First-principles data

| Compound | Case | Method | Remark | Result |
|---|---|---|---|---|
| Ta at the coincidence interface of Ir(111) with Al-terminated α-Al2O3(0001) | one solute atom per 0.77 nm², matched at 3:1 surface cells, rotated by 30°, Al2O3 strained by -1.1% and -1.1% | RPBE | the same calculation in r2SCAN missed its lab check; an idealized interface, with no sites tried inside the Al2O3; the cell's two interfaces act on each other across the thin layer | Δ(2γ_int) per solute atom in the Rice-Wang model, solute on the Ir fracture surface (negative = embrittling) 0.06 eV |
| Ta segregated at the Σ5 (310)[001] symmetric tilt grain boundary in bcc W | 0.79 nm² per solute atom | RPBE | only its sign in r2SCAN was checked against measurements | ΔW_sep per solute atom (Rice-Wang), solute at the most stable site of either fracture surface, negative for embrittlement -0.19 eV |
| Na at the Σ9 (114)[1-10] symmetric tilt grain boundary in bcc Mo | one solute atom per 0.84 nm² | RPBE | only its sign in r2SCAN was checked against measurements | solute-induced change in the work of separation per solute atom in the Rice-Wang model, solute staying where cleavage leaves it (negative = embrittling) -1.75 eV |